Calculated properties

At the RPBE level, HBr adsorbed on Mo(110), with half a layer of O in threefold hollows (2×1) (coverage 0.89 per nm², reacted: split into Br (on Mo) and H (on Mo), 1 Br-H bond opened) shows a shortest bond from adsorbate Br to surface Mo of 2.67 angstrom.